Within r2SCAN+rVV10, Cs3Sn2I9 [P-3m1] is found to have an imaginary part of the interband dielectric function at 0.5 eV of 17, an imaginary part of the interband dielectric function at 0.75 eV of 3.9, an imaginary part of the interband dielectric function at 1 eV of 2.6, an imaginary part of the interband dielectric function at 1.25 eV of 1.2, an imaginary part of the interband dielectric function at 1.5 eV of 1.6 and an imaginary part of the interband dielectric function at 2 eV of 1.2.
Ca2Pd5In [I4/mmm] was studied in DFT (r2SCAN), where its imaginary part of the interband dielectric function at 3 eV equals 13 and its imaginary part of the interband dielectric function at 5 eV equals 5.3.
the calcium zinc antimonide CaZnSb$_2$ [Pnma, orthorhombic] was studied in r2SCAN+rVV10, where its imaginary part of the interband dielectric function at 0.5 eV equals 50, its imaginary part of the interband dielectric function at 0.75 eV equals 38, its imaginary part of the interband dielectric function at 1 eV equals 36, its imaginary part of the interband dielectric function at 1.25 eV equals 22, its imaginary part of the interband dielectric function at 1.5 eV equals 11 and its imaginary part of the interband dielectric function at 2 eV equals 9.2.
La2Pt2Zn [P4/mbm] was studied in DFT (r2SCAN), where its imaginary part of the interband dielectric function at 3 eV equals 13 and its imaginary part of the interband dielectric function at 5 eV equals 7.5.
intermetallic La$_2$MgAg [P4/mmm, tetragonal] was studied in DFT (r2SCAN), where its imaginary part of the interband dielectric function at 0.5 eV equals 55, its imaginary part of the interband dielectric function at 0.75 eV equals 41, its imaginary part of the interband dielectric function at 1 eV equals 30, its imaginary part of the interband dielectric function at 1.25 eV equals 26, its imaginary part of the interband dielectric function at 1.5 eV equals 24 and its imaginary part of the interband dielectric function at 2 eV equals 13.
Within DFT (r2SCAN), intermetallic TaNbPd [I4mm, tetragonal] is found to have an imaginary part of the interband dielectric function at 0.5 eV of 39, an imaginary part of the interband dielectric function at 0.75 eV of 41, an imaginary part of the interband dielectric function at 1 eV of 47, an imaginary part of the interband dielectric function at 1.25 eV of 48, an imaginary part of the interband dielectric function at 1.5 eV of 37 and an imaginary part of the interband dielectric function at 2 eV of 28.
Within DFT (r2SCAN), intermetallic YSc$_4$Ni$_5$ [P4/mmm, tetragonal] is found to have an imaginary part of the interband dielectric function at 3 eV of 12 and an imaginary part of the interband dielectric function at 5 eV of 11.
Zr2AgAl [Pmmm] was studied in DFT (r2SCAN), where its imaginary part of the interband dielectric function at 0.5 eV equals 49, its imaginary part of the interband dielectric function at 0.75 eV equals 35, its imaginary part of the interband dielectric function at 1 eV equals 29, its imaginary part of the interband dielectric function at 1.25 eV equals 25, its imaginary part of the interband dielectric function at 1.5 eV equals 21 and its imaginary part of the interband dielectric function at 2 eV equals 16.
the lanthanum gold nitride La$_4$Au$_2$N [I4/mmm, tetragonal] was studied in DFT (r2SCAN), where its imaginary part of the interband dielectric function at 0.5 eV equals 42, its imaginary part of the interband dielectric function at 0.75 eV equals 23, its imaginary part of the interband dielectric function at 1 eV equals 25, its imaginary part of the interband dielectric function at 1.25 eV equals 18, its imaginary part of the interband dielectric function at 1.5 eV equals 14 and its imaginary part of the interband dielectric function at 2 eV equals 17.
Ca2MgPt3 [R-3m] was studied in DFT (r2SCAN), where its imaginary part of the interband dielectric function at 3 eV equals 9.0 and its imaginary part of the interband dielectric function at 5 eV equals 4.9.
intermetallic Ba$_2$CoIrGa$_6$ [R$\bar{3}$m, rhombohedral] was studied in DFT (r2SCAN), where its imaginary part of the interband dielectric function at 3 eV equals 18 and its imaginary part of the interband dielectric function at 5 eV equals 6.4.
Within DFT (r2SCAN), SrGaF6 [Fm-3m] is found to have an imaginary part of the interband dielectric function at 3 eV of 0.00 and an imaginary part of the interband dielectric function at 5 eV of 0.00.
Within DFT (r2SCAN), intermetallic Ru$_4$InSn$_6$ [I$\bar{4}$2m, tetragonal] is found to have an imaginary part of the interband dielectric function at 3 eV of 19 and an imaginary part of the interband dielectric function at 5 eV of 13.
Within DFT (r2SCAN), intermetallic Zr$_3$Pt$_3$Zn$_2$Al [Amm2, orthorhombic] is found to have an imaginary part of the interband dielectric function at 3 eV of 13 and an imaginary part of the interband dielectric function at 5 eV of 11.
the lanthanum platinum germanide LaPtGe$_2$ [Cmcm, orthorhombic] was studied in DFT (r2SCAN), where its imaginary part of the interband dielectric function at 0.5 eV equals 44, its imaginary part of the interband dielectric function at 0.75 eV equals 41, its imaginary part of the interband dielectric function at 1 eV equals 27, its imaginary part of the interband dielectric function at 1.25 eV equals 18, its imaginary part of the interband dielectric function at 1.5 eV equals 15 and its imaginary part of the interband dielectric function at 2 eV equals 15.
Within DFT (r2SCAN), Mg3Au4Zn7 [C2/m] is found to have an imaginary part of the interband dielectric function at 0.5 eV of 95, an imaginary part of the interband dielectric function at 0.75 eV of 63, an imaginary part of the interband dielectric function at 1 eV of 50, an imaginary part of the interband dielectric function at 1.25 eV of 39, an imaginary part of the interband dielectric function at 1.5 eV of 33 and an imaginary part of the interband dielectric function at 2 eV of 20.
Within DFT (r2SCAN), Sr$_2$Pt$_4$Ge$_3$Bi [P$\bar{4}$m2, tetragonal] is found to have an imaginary part of the interband dielectric function at 0.5 eV of 50, an imaginary part of the interband dielectric function at 0.75 eV of 46, an imaginary part of the interband dielectric function at 1 eV of 36, an imaginary part of the interband dielectric function at 1.25 eV of 23, an imaginary part of the interband dielectric function at 1.5 eV of 18 and an imaginary part of the interband dielectric function at 2 eV of 15.
Within DFT (r2SCAN), the calcium silver phosphide CaAg$_2$P$_2$ [I4/mmm, tetragonal] is found to have an imaginary part of the interband dielectric function at 3 eV of 9.0 and an imaginary part of the interband dielectric function at 5 eV of 10.
intermetallic Sr$_4$Au$_9$Al$_{13}$ [P$\bar{6}$m2, hexagonal] was studied in DFT (r2SCAN), where its imaginary part of the interband dielectric function at 0.5 eV equals 134, its imaginary part of the interband dielectric function at 0.75 eV equals 71, its imaginary part of the interband dielectric function at 1 eV equals 40, its imaginary part of the interband dielectric function at 1.25 eV equals 29, its imaginary part of the interband dielectric function at 1.5 eV equals 19 and its imaginary part of the interband dielectric function at 2 eV equals 12.
Within DFT (r2SCAN), intermetallic Au$_5$In$_2$Al [Cm, monoclinic] is found to have an imaginary part of the interband dielectric function at 0.5 eV of 133, an imaginary part of the interband dielectric function at 0.75 eV of 84, an imaginary part of the interband dielectric function at 1 eV of 57, an imaginary part of the interband dielectric function at 1.25 eV of 40, an imaginary part of the interband dielectric function at 1.5 eV of 29 and an imaginary part of the interband dielectric function at 2 eV of 20.
Within r2SCAN+rVV10, the barium gold selenide BaAuSe$_2$ [P4mm, tetragonal] is found to have an imaginary part of the interband dielectric function at 3 eV of 2.7 and an imaginary part of the interband dielectric function at 5 eV of 4.9.
the gold gallium antimonide Au$_4$Ga$_3$Sb$_3$ [P3m1, trigonal] was studied in DFT (r2SCAN), where its imaginary part of the interband dielectric function at 0.5 eV equals 133, its imaginary part of the interband dielectric function at 0.75 eV equals 93, its imaginary part of the interband dielectric function at 1 eV equals 60, its imaginary part of the interband dielectric function at 1.25 eV equals 46, its imaginary part of the interband dielectric function at 1.5 eV equals 39 and its imaginary part of the interband dielectric function at 2 eV equals 25.
Within r2SCAN+rVV10, La$_4$PTe$_3$ [R$\bar{3}$m, rhombohedral] is found to have an imaginary part of the interband dielectric function at 3 eV of 3.7 and an imaginary part of the interband dielectric function at 5 eV of 9.3.
Within DFT (r2SCAN), intermetallic HfIr$_3$Zn$_2$ [Cmmm, orthorhombic] is found to have an imaginary part of the interband dielectric function at 3 eV of 15 and an imaginary part of the interband dielectric function at 5 eV of 12.
Within DFT (r2SCAN), intermetallic LaIrAl$_{11}$ [C2/m, monoclinic] is found to have an imaginary part of the interband dielectric function at 3 eV of 16 and an imaginary part of the interband dielectric function at 5 eV of 6.3.
BaRh12B6 [R-3m] was studied in DFT (r2SCAN), where its imaginary part of the interband dielectric function at 0.5 eV equals 94, its imaginary part of the interband dielectric function at 0.75 eV equals 56, its imaginary part of the interband dielectric function at 1 eV equals 39, its imaginary part of the interband dielectric function at 1.25 eV equals 30, its imaginary part of the interband dielectric function at 1.5 eV equals 28 and its imaginary part of the interband dielectric function at 2 eV equals 21.
intermetallic NbSn$_2$ [P6$_2$22, hexagonal] was studied in DFT (r2SCAN), where its imaginary part of the interband dielectric function at 3 eV equals 18 and its imaginary part of the interband dielectric function at 5 eV equals 21.
Within DFT (r2SCAN), Sc2Ni3Si [P63/mmc] is found to have an imaginary part of the interband dielectric function at 3 eV of 13 and an imaginary part of the interband dielectric function at 5 eV of 7.0.
Within DFT (r2SCAN), the tantalum niobium antimonide TaNb$_{14}$Sb [P4/mmm, tetragonal] is found to have an imaginary part of the interband dielectric function at 0.5 eV of 96, an imaginary part of the interband dielectric function at 0.75 eV of 78, an imaginary part of the interband dielectric function at 1 eV of 48, an imaginary part of the interband dielectric function at 1.25 eV of 35, an imaginary part of the interband dielectric function at 1.5 eV of 26 and an imaginary part of the interband dielectric function at 2 eV of 19.
Within DFT (r2SCAN), the lanthanum nickel phosphide La$_2$Ni$_3$P [Fmmm, orthorhombic] is found to have an imaginary part of the interband dielectric function at 0.5 eV of 67, an imaginary part of the interband dielectric function at 0.75 eV of 43, an imaginary part of the interband dielectric function at 1 eV of 43, an imaginary part of the interband dielectric function at 1.25 eV of 36, an imaginary part of the interband dielectric function at 1.5 eV of 28 and an imaginary part of the interband dielectric function at 2 eV of 19.
Within DFT (r2SCAN), intermetallic Mg$_3$Au$_5$ [Cmmm, orthorhombic] is found to have an imaginary part of the interband dielectric function at 0.5 eV of 76, an imaginary part of the interband dielectric function at 0.75 eV of 62, an imaginary part of the interband dielectric function at 1 eV of 41, an imaginary part of the interband dielectric function at 1.25 eV of 28, an imaginary part of the interband dielectric function at 1.5 eV of 25 and an imaginary part of the interband dielectric function at 2 eV of 14.
the rhodium niobium selenide RhNb$_3$Se$_6$ [P6$_3$22, hexagonal] was studied in DFT (r2SCAN), where its imaginary part of the interband dielectric function at 3 eV equals 13 and its imaginary part of the interband dielectric function at 5 eV equals 12.